r²SCAN gives La3AgO5 (space group P2_1/m) a net magnetic moment of 0.00 μB per atom.